Calculated properties

| compound | symmetry | case | theory | result |
|---|---|---|---|---|
| LaVNiP2 | #119 | (100)-oriented surface, 7.6 Å thick film | PET-OMat-S (machine-learned potential) | surface energy 1.21 J/m² |
| Sc4CN | #10 | neutral C vacancy, 24-atom simulation cell | HSE06 | density of states within about 0.4 eV of the Fermi level 0.621 states/eV per atom |